DFT results

When Ca2AuN (space group No. 63) is calculated with r²SCAN, the electrons per atom (filled shells, Au 5d) is 9.9, the band centre from the Fermi level (filled shells, Au 5d) is -4.17 eV, the electrons per atom (filled shells, N 2p) is 4.8 and the band centre from the Fermi level (filled shells, N 2p) is -1.26 eV.
When Mg5In2 (space group Cmcm) is calculated with r²SCAN, the interband ε2 (3 eV) is 6.1 and the interband ε2 (5 eV) is 1.1.
When Sc3N2S (space group No. 194) is calculated with r²SCAN, the interband ε2 (3 eV) is 2.0 and the interband ε2 (5 eV) is 6.6.
We ran r²SCAN on YMn2Ga5 (space group I4/mmm) and found that its states at the Fermi level is 0.27 per eV per atom.
When AgH3F4 (space group R-3c) is calculated with r²SCAN, the energy above hull is 0.0 meV/atom, the cohesive energy is 3.23 eV/atom and the density is 3.90 g/cm³.
When Ti4CoZn (space group No. 123) is calculated with r²SCAN, the mean Bader basin volume (Ti) is 13.5 Å³, the mean Bader basin volume (Co) is 18.0 Å³ and the mean Bader basin volume (Zn) is 19.3 Å³.
When K3Nb3Si2O13 (space group No. 190) is calculated with r²SCAN, the electrons per atom (filled shells, K 3p) is 6.0, the band centre from the valence band top (filled shells, K 3p) is -11.57 eV, the electrons per atom (filled shells, Nb 4d) is 2.5, the band centre from the valence band top (filled shells, Nb 4d) is -3.69 eV, the electrons per atom (filled shells, Si 3p) is 0.9 and the band centre from the valence band top (filled shells, Si 3p) is -4.49 eV.
We ran r²SCAN on SrPd2As2 (space group No. 139) and found that its field gradient Vzz (Sr) is -1.18 ×10²¹ V/m², its field gradient's asymmetry (Sr) is 0.00, its quadrupole coupling size (Sr) is 8.73 MHz, its highest NQR line (Sr) is 1.45 MHz, its field gradient Vzz (As) is 13.9 ×10²¹ V/m² and its field gradient's asymmetry (As) is 0.00.
When Hf2Rh (space group No. 139) is calculated with r²SCAN, the nearest neighbours (Hf–Rh) is 2.82 Å.
When SrPtSnSi2 (space group No. 107) is calculated with r²SCAN, the electrons per atom (filled shells, Pt 5d) is 9.0, the band centre from the Fermi level (filled shells, Pt 5d) is -4.36 eV, the electrons per atom (filled shells, Sn 5s) is 1.4, the band centre from the Fermi level (filled shells, Sn 5s) is -7.71 eV, the electrons per atom (filled shells, Sn 5p) is 3.0 and the band centre from the Fermi level (filled shells, Sn 5p) is -3.40 eV.
When the 121Sb Mössbauer spectrum of NaAu2Sb2 (space group No. 12) is calculated with r2SCAN+rVV10, the isomer shift against InSb (Sb) is -0.86 mm/s, the quadrupole coupling (Sb) is -5.24 mm/s, the field gradient Vzz (Sb) is 12.0 ×10²¹ V/m² and the field gradient's asymmetry (Sb) is 0.55.
We ran r2SCAN + SOC on BiMgO2F (space group No. 99) and found that its valence spin splitting is 27 meV, its valence spin splitting coefficient α is 0.39 eV Å, its conduction spin splitting is 150 meV and its conduction spin splitting coefficient α is 1.3 eV Å.